r2SCAN meta-GGA gives Co2Ni3 in P4_132 a net magnetic moment μ of 1.18 μ_B/atom.